compound & system & functional & remark & result \\
\hline
atomic H adsorbed on Si-terminated MnP-type RhSi(011) (axes b < a < c) precovered with 8.2 I per nm² & 1.58 nm² cell & rev-vdW-DF2 & - & total net Bader charge summed over the adsorbate atoms -0.06 e; change in surface work function after adsorption -0.02 eV; highest harmonic vibrational frequency of the adsorbate 1947 cm⁻¹ \\
Cl adatom on Si-precovered (13.7 per nm²), Si-terminated NbSi2(10-12) & 1.53 nm² cell & rev-vdW-DF2 & the surface itself rearranges; the layer has a lower arrangement that the search missed & total net Bader charge summed over the adsorbate atoms -0.74 e; change in surface work function after adsorption 0.23 eV; highest harmonic vibrational frequency of the adsorbate 321 cm⁻¹ \\
B-precovered Rh(211) (10.3 B per nm²) with adsorbed BH3 & 1.07 nm² cell & rev-vdW-DF2 & - & total net Bader charge summed over the adsorbate atoms -0.13 e; change in surface work function after adsorption -0.14 eV; highest harmonic vibrational frequency of the adsorbate 2012 cm⁻¹ \\
SiH4 adsorbed on Si-terminated tetragonal MoSi2(112) precovered with 3.6 (Cp) per nm² & 1.65 nm² cell & rev-vdW-DF2 & the search may have missed a lower arrangement of the layer & total net Bader charge summed over the adsorbate atoms 0.00 e; change in surface work function after adsorption 0.00 eV; highest harmonic vibrational frequency of the adsorbate 2188 cm⁻¹ \\
O-precovered Ir(211) (5.5 O per nm²) with adsorbed CO2 & 1.09 nm² cell & rev-vdW-DF2 & - & total net Bader charge summed over the adsorbate atoms -0.03 e; change in surface work function after adsorption -0.09 eV; highest harmonic vibrational frequency of the adsorbate 2324 cm⁻¹ \\
SiCl2F adsorbed on Ru/Si-terminated CsCl-type RuSi(110) precovered with 12.3 F per nm² & 0.97 nm² cell & rev-vdW-DF2 & the surface itself rearranges; the layer rearranges into a lower form than its reference; an adsorbed state may be short-lived; the layer has a lower arrangement that the search missed; may include a further rebuilding of the surface & total net Bader charge summed over the adsorbate atoms 0.03 e; change in surface work function after adsorption -0.06 eV; highest harmonic vibrational frequency of the adsorbate 819 cm⁻¹ \\
WOF4 adsorbed on Si-terminated tetragonal WSi2(112) precovered with 14.5 F per nm² & 1.24 nm² cell & rev-vdW-DF2 & the surface itself rearranges; the layer has a lower arrangement that the search missed; may include a further rebuilding of the surface & total net Bader charge summed over the adsorbate atoms -0.01 e; change in surface work function after adsorption -0.07 eV; highest harmonic vibrational frequency of the adsorbate 1039 cm⁻¹ \\
acetylacetone (enol) adsorbed on bare tetragonal W2N(001), of the β-Mo2N type & coverage 0.68 per nm², intact & r2SCAN+rVV10 & the surface is metastable, as it has a lower form & q_ads (Bader, net) -1.35 e; Φ(with adsorbate) − Φ(without adsorbate) -0.19 eV \\
Si(CH3)2(OC(CF3)(CHC(CF3)(O))) adsorbate on the (111) surface of copper & - & rev-vdW-DF2 & - & total net Bader charge summed over the adsorbate atoms -0.78 e; work-function difference between the surface with and without the adsorbate, one adsorbate per 1.41 nm² 0.05 eV; highest harmonic vibrational frequency of the adsorbate 3079 cm⁻¹ \\
Al(N(CH3)2)(hfac) adsorbed on Al/Cu-terminated θ-CuAl2(101) & hfac: hexafluoroacetylacetonate & rev-vdW-DF2 & - & total net Bader charge summed over the adsorbate atoms -1.11 e; work-function difference between the surface with and without the adsorbate, one adsorbate per 1.88 nm² 0.12 eV; highest harmonic vibrational frequency of the adsorbate 3094 cm⁻¹ \\
NH3 adsorbed on Al/Co-terminated CoAl(110) precovered with 6.6 AlCl per nm² & 0.91 nm² cell & rev-vdW-DF2 & - & total net Bader charge summed over the adsorbate atoms 0.11 e; change in surface work function after adsorption -0.26 eV; highest harmonic vibrational frequency of the adsorbate 3418 cm⁻¹ \\
N2H4 adsorbed on bare In0.5Ga0.5As(110) & coverage 0.69 per nm², intact & r2SCAN+rVV10 & the alloy is an ordered stand-in & q_ads (Bader, net) 0.08 e; ΔE_vac on adsorption -0.20 eV \\
Ru(CO)4/Al-terminated RuAl(100) with an H precoverage of 13.0 nm⁻² & 1.07 nm² cell & rev-vdW-DF2 & the layer rearranges into a higher form than its reference, and a lower one may exist; it may split as it lands & total net Bader charge summed over the adsorbate atoms -2.24 e; change in surface work function after adsorption 0.30 eV; highest harmonic vibrational frequency of the adsorbate 2048 cm⁻¹ \\
adsorbed Ru(CH2CHCHCH2)(CO)3 on Ru(0001) with preadsorbed NH at 7.5 per nm² & 1.59 nm² cell & rev-vdW-DF2 & a ligand is bound by another atom than usual; the layer has a lower arrangement that the search missed & total net Bader charge summed over the adsorbate atoms -1.15 e; change in surface work function after adsorption 0.56 eV; highest harmonic vibrational frequency of the adsorbate 3131 cm⁻¹ \\
CH3 adsorbate on Mo(321) precovered with acetylacetonate (acac) at an areal density of 1.8 nm⁻² & 1.67 nm² cell, acac: acetylacetonate & rev-vdW-DF2 & the layer has a lower arrangement that the search missed & total net Bader charge summed over the adsorbate atoms -0.47 e; change in surface work function after adsorption -0.02 eV; highest harmonic vibrational frequency of the adsorbate 2988 cm⁻¹ \\
MeOH adsorbed on Si(100)-(2×1), with one Br on each dimer atom & coverage 0.85 per nm², intact & r2SCAN+rVV10 & - & q_ads (Bader, net) -0.01 e; ΔE_vac on adsorption 0.06 eV \\
SiH2CH3 adsorbate on delta-Ni2Si(100) indexed with b < a < c, Ni termination, precovered with CO at 5.7 nm⁻² & 1.05 nm² cell & rev-vdW-DF2 & the layer rearranges into a higher form than its reference, and a lower one may exist & total net Bader charge summed over the adsorbate atoms 0.22 e; change in surface work function after adsorption -0.32 eV; highest harmonic vibrational frequency of the adsorbate 3071 cm⁻¹ \\
Ni(CH2CHCH2)2 adsorbed on Al/Ni-terminated NiAl(110) precovered with 6.4 CH3 per nm² & 0.94 nm² cell & rev-vdW-DF2 & - & total net Bader charge summed over the adsorbate atoms -0.03 e; change in surface work function after adsorption -0.01 eV; highest harmonic vibrational frequency of the adsorbate 3110 cm⁻¹ \\
adsorbed P(CH3)2 on the Al/Cu-terminated (001) facet of the η2 phase of CuAl (lattice parameters a > c > b) & - & rev-vdW-DF2 & - & total net Bader charge summed over the adsorbate atoms -0.75 e; work-function difference between the surface with and without the adsorbate, one adsorbate per 1.23 nm² -0.44 eV; highest harmonic vibrational frequency of the adsorbate 3016 cm⁻¹ \\
SiH2I2 adsorbed on Si-terminated C54-TiSi2(111) precovered with 8.8 Si per nm² & 1.36 nm² cell & rev-vdW-DF2 & - & total net Bader charge summed over the adsorbate atoms 0.00 e; change in surface work function after adsorption -0.22 eV; highest harmonic vibrational frequency of the adsorbate 2191 cm⁻¹ \\
W(CO)3 adsorbate on W(110) & - & rev-vdW-DF2 & - & total net Bader charge summed over the adsorbate atoms -2.75 e; work-function difference between the surface with and without the adsorbate, one adsorbate per 1.14 nm² 0.08 eV; highest harmonic vibrational frequency of the adsorbate 1287 cm⁻¹ \\
C2H6 on C-type (bixbyite) In2O3(111) after fluorination to 3.4 bridging F per square nanometre & coverage 0.56 per nm², intact & r2SCAN+rVV10 & - & q_ads (Bader, net) 0.02 e; ΔE_vac on adsorption -0.21 eV \\
Ta(NtBu)(NEt2)3 adsorbed on fluorinated β-Ga2O3(010), with 2.9 terminal F and 8.7 bridging F per nm² & coverage 0.49 per nm², intact & r2SCAN+rVV10 & the surface is metastable, as it has a lower form & q_ads (Bader, net) 0.54 e; ΔE_vac on adsorption -1.33 eV \\
B2H6 adsorbed on fluorinated bixbyite Y2O3(111), with 3.1 bridging F per nm² & coverage 0.52 per nm², intact & r2SCAN+rVV10 & at best metastable, as a reacted form is lower in r2SCAN+rVV10 & q_ads (Bader, net) -0.02 e; ΔE_vac on adsorption -0.09 eV \\
Sc(N(CH3)2)3 adsorbed on Al/Sc-terminated Al3Sc(111) precovered with 5.4 C2H5 per nm² & 2.03 nm² cell & rev-vdW-DF2 & - & total net Bader charge summed over the adsorbate atoms 0.02 e; change in surface work function after adsorption 0.27 eV; highest harmonic vibrational frequency of the adsorbate 2982 cm⁻¹ \\
atomic Br on the bare (-111) surface of monoclinic ZrO2 & coverage 0.75 per nm² & r2SCAN+rVV10 & - & q_ads (Bader, net) -0.34 e; ΔE_vac on adsorption 0.10 eV; absolute Hirshfeld spin moment of the adsorbate 0.47 μ_B \\
H(ads) on Mo3Si(110) (Si termination, O precoverage 14.8 nm⁻²) & 1.35 nm² cell & rev-vdW-DF2 & the surface itself rearranges; the layer rearranges into a higher form than its reference, and a lower one may exist; the layer has a lower arrangement that the search missed & total net Bader charge summed over the adsorbate atoms -0.62 e; change in surface work function after adsorption -0.34 eV; highest harmonic vibrational frequency of the adsorbate 2239 cm⁻¹ \\
AlH(acac) adsorbed on Pt(111) & acac: acetylacetonate & rev-vdW-DF2 & a pose with a barely broken bond is lower; some starts fell apart, so it may be short-lived & total net Bader charge summed over the adsorbate atoms 0.72 e; work-function difference between the surface with and without the adsorbate, one adsorbate per 1.29 nm² -0.75 eV; highest harmonic vibrational frequency of the adsorbate 3045 cm⁻¹ \\
H2O2 on clean β-Si3N4(0001) & coverage 0.67 per nm², intact & r2SCAN+rVV10 & the surface is metastable, as it has a lower form; at best metastable, as a reacted form is lower in r2SCAN+rVV10 & q_ads (Bader, net) -0.10 e; ΔE_vac on adsorption -0.18 eV \\
Al(CH3)2Cl/Al-terminated Al3Ta(110) with an Br precoverage of 7.2 nm⁻² & 1.4 nm² cell & rev-vdW-DF2 & the surface itself rearranges; the layer rearranges into a lower form than its reference; may include a further rebuilding of the surface & total net Bader charge summed over the adsorbate atoms -0.02 e; change in surface work function after adsorption -0.24 eV; highest harmonic vibrational frequency of the adsorbate 3014 cm⁻¹ \\
pyridine adsorbed on diamond(111), with one H on each top C atom & coverage 1.14 per nm², intact & r2SCAN+rVV10 & - & q_ads (Bader, net) -0.01 e; ΔE_vac on adsorption -0.08 eV \\
SiH3Cl on Cp-covered CoSi(100) (mixed Co/Si termination, initially 1.9 Cp ligands per nm²) & 1.56 nm² cell & rev-vdW-DF2 & it may split as it lands & total net Bader charge summed over the adsorbate atoms -0.26 e; change in surface work function after adsorption 0.13 eV; highest harmonic vibrational frequency of the adsorbate 2095 cm⁻¹ \\